First-principles data

At the r2SCAN meta-GGA level, cubic GdHgPd$_2$ (Fm$\bar{3}$m) shows a modulus of rigidity of 14 GPa and a modulus of elasticity in tension of 41 GPa.
According to r2SCAN meta-GGA, Ba2NiGe3 (P-62m) has a magnetic moment per atom of 0.00 μB per atom.